Simulation summary

r2SCAN on HSE06 geometries gives H_{i}–V_{C} in 4H-SiC (4H polytype, charge 0, spin 1/2, on the quasi-cubic site of C, about Cs symmetry, nucleus: Si with 1 H at 1.56 Å and 3 C at 1.86 to 1.88 Å, 3.26 Å from the atom with the most spin) (remark: the isotropic part lacks core polarization) an isotropic ²⁹Si hyperfine coupling a of -171 MHz and an axial ²⁹Si hyperfine coupling b (A∥ = a + 2b) of -22.5 MHz.
DD-PBE0 on HSE06 geometries predicts that a V_{Si} center in HfSiO4 (space group I41/amd, tetragonal) (charge -1, spin 1/2, about C1 symmetry, nucleus: Si with 4 O at 1.63 Å, 2.91 Å from the atom with the most spin) (remark: the isotropic part lacks core polarization) has an isotropic ²⁹Si hyperfine coupling a of -0.16 MHz and an axial ²⁹Si hyperfine coupling b (A∥ = a + 2b) of -0.51 MHz.
HSE gives a N_{Si} center in beta-Si3N4 (charge 0, spin 1/2, about C1 symmetry, nucleus: Si with 4 N at 1.71 to 1.85 Å, 2.99 Å from the atom with the most spin) (remark: the isotropic part lacks core polarization) an isotropic ²⁹Si hyperfine coupling a of -13.2 MHz and an axial ²⁹Si hyperfine coupling b (A∥ = a + 2b) of -1.77 MHz.
PBEsol on HSE06 geometries gives a B_{Si} center in quartz (SiO2) (space group P3221, trigonal) (charge +1, spin 1, about C2 symmetry, nucleus: Si with 4 O at 1.60 to 1.63 Å, 3.87 Å from the atom with the most spin, mean of 2 alike) (remark: a lower, rearranged state exists; HSE06, which gave the structure, may spread the hole too far; the isotropic part lacks core polarization) an isotropic ²⁹Si hyperfine coupling a of 1.72 MHz and an axial ²⁹Si hyperfine coupling b (A∥ = a + 2b) of -0.14 MHz.
r2SCAN on HSE06 geometries predicts that F_{i}–C_{i} in diamond cubic Si (charge 0, spin 1/2, about Cs symmetry, nucleus: Si with 4 Si at 2.30 to 2.37 Å, 3.4 Å from the atom with the most spin, mean of 2 alike) (remark: sensitive to the k-mesh; the isotropic part lacks core polarization) has an isotropic ²⁹Si hyperfine coupling a of -43.5 MHz and an axial ²⁹Si hyperfine coupling b (A∥ = a + 2b) of -6.27 MHz.
HSE predicts that H_{i}–Si_{Hf} in monoclinic HfO2 (charge 0, spin 1/2, about C1 symmetry, nucleus: Si with 3 O at 1.64 to 1.67 Å, part of the defect and with the most spin) (remark: this charge is never the stable one; the isotropic part lacks core polarization) has an isotropic ²⁹Si hyperfine coupling a of -1104 MHz and an axial ²⁹Si hyperfine coupling b (A∥ = a + 2b) of -56.2 MHz.
DD-PBE0 on HSE06 geometries predicts that a vacancy of Si in zinc-blende SiGe (space group F-43m) (an ordered alloy, charge -2, spin 1, about C3v symmetry, nucleus: Si with 4 Ge at 2.40 to 2.44 Å, 4.45 Å from the atom with the most spin, mean of 3 alike) (remark: the ground state is unsure; rough, as it's sensitive to the k-mesh; the isotropic part lacks core polarization) has an isotropic ²⁹Si hyperfine coupling a of -4.68 MHz and an axial ²⁹Si hyperfine coupling b (A∥ = a + 2b) of -1.09 MHz.
r2SCAN on HSE06 geometries predicts that B on Si's site next to interstitial H in Si2N2O (space group Cmc21) (charge +1, spin 1/2, about C1 symmetry, nucleus: Si with 1 O at 1.61 Å and 3 N at 1.70 to 1.82 Å, 1.82 Å from the atom with the most spin) (remark: the isotropic part lacks core polarization) has an isotropic ²⁹Si hyperfine coupling a of 23.2 MHz and an axial ²⁹Si hyperfine coupling b (A∥ = a + 2b) of 0.40 MHz.